DFT results

Task: estimate the HISS result for LaCa₄B₃O₁₀ (Cm).
Answer: computed widest gap near the Fermi level 6.920 eV and computed gap between filled and empty levels 6.920 eV

Task: estimate the PET-MAD-S 1.6+D3(BJ) (machine-learned potential) result for GaAl4As4Sb (I-4m2) (remark: without LO-TO splitting).
Answer: highest zone-center phonon frequency 387 cm-1

Task: estimate the r²SCAN+SOC result for Zn₂BaSb₂ (P4/nmm) (remark: doubtful: it includes the strain energy of another functional's geometry).
Answer: formation energy -0.55 eV/atom

Task: estimate the PBEsol result for Fe2Ni5 (R-3m).
Answer: density of states within about 0.2 eV of the Fermi level 1.200 states/eV per atom, spin polarisation near the Fermi level -61.61 %, shear modulus (Hill average) 98.23 GPa, Young's modulus (Hill average) 255.2 GPa, elastic constant C11 363.4 GPa and elastic constant C12 147.5 GPa

Task: estimate the LDA result for the Sb(Si) defect in Ba₃SiO₅ (tribarium silicate) (P4̄3m) (1 out of 4).
Answer: net spin moment of the cell 0.997 μB and largest spin moment on one atom 0.133 μB

Q: What does r2SCAN give for ordered InP₀.₃₇₅As₀.₆₂₅ (R3m)?
A: The computed widest gap near the Fermi level is 0.316 eV and the computed gap between filled and empty levels is 0.316 eV.

Q: What does r²SCAN+rVV10+SOC give for the V(C)[0] defect (next to 3 Nb and 3 Ti) in TiNb₂Ta₂C₅ (R3m) (pure-element reservoirs, 40-atom supercell) (remark: doubtful: it includes the strain energy of another functional's geometry)?
A: The formation energy is 0.94 eV.

Task: estimate the r2SCAN result for the (010) InPtSr surface (Pnma) (slab thickness = 9.1 Å).
Answer: density of states within about 0.2 eV of the Fermi level 0.576 states/eV per atom

Task: estimate the HISS+SOC result for a 2D slab of β-arsenic tritelluride (3 layers thick).
Answer: computed band gap 0.58 eV
As measured, bulk As2Te3 (amorphous) has an optical gap of 0.82 eV (298 K, Tauc gap).

Task: estimate the r2SCAN result for P substituting for As (6-fold site) in BaAs2O6 (C2/c) (1 in 8).
Answer: substitution energy -2.30 eV

Q: What does revTPSS give for Sn substituting for P in Ga3AlP4 (I-42m) (1 in 16) (remark: doubtful: it includes the strain energy of another functional's geometry)?
A: The substitution energy is 2.22 eV.

Task: estimate the r2SCAN result for the (010) PdRbCsSe₂ surface (Imm2) (slab thickness = 15.2 Å).
Answer: surface energy 0.42 J/m2